Simulation summary

compound	system	method	remark	result
isolated HfO2(110) slab of 5 cation layers cleaved from the bulk polar orthorhombic Pmn21 phase	4 adsorbed H2O per face per 47 Å² surface unit cell, indices based on a 3.4 × 5.1 × 3.8 Å unit cell	r2SCAN+rVV10	not checked against measurements; sensitive to the arrangement of H; the k-mesh can miss a band edge	Eea relative to the bulk conduction-band edge (mean of both sides) 1.58 eV
a free-standing (011) film of 8 cation layers cut from polar orthorhombic (Pca21) Hf0.5Zr0.5O2	polar axis c, Hf and Zr in alternate planes, with 1 × (3 O replaced by 2 N) on each face per 37 Å² cell	r2SCAN+rVV10	not checked against measurements; the k-mesh can miss a band edge	bulk-referenced electron affinity (positive polarization face) 1.84 eV; EA (bulk band edge, negative polar face) 2.42 eV
free-standing rutile (P42/mnm) TiO2(100) slab with 6 cation layers	2×2 slab, coverage of 8 H2O per 54 Å² on each face	r2SCAN+rVV10	not checked against measurements; some molecules are loosely bound and turn easily; sensitive to the arrangement of H; the k-mesh can miss a band edge	Eea relative to the bulk conduction-band edge (mean of both sides) 4.01 eV
a free-standing (100) film of 6 cation layers cut from polar orthorhombic (Pca21) ZrO2	polar axis c, with 2 NH3 taken up on each face per 26 Å² cell	one-shot HSE06 on r2SCAN+rVV10 orbitals and geometries	not checked against measurements; sensitive to the arrangement of H; the k-mesh can miss a band edge	Eea relative to the bulk conduction-band edge (mean of both sides) -0.55 eV